{"formula": "monoclinic Fe4Pt3Pd2(001)", "sg": "C2/m, no. 12", "case": "thickness t = 7.7 Å", "xc": "EAM (force field)", "surface energy [J m-2]": 3.11}
{"formula": "purple plague (AuAl2)", "sg": "Fm-3m, no. 225", "case": "(311) surface plane, thickness t = 16.3 Å", "xc": "HSE06", "work function [eV]": 4.63}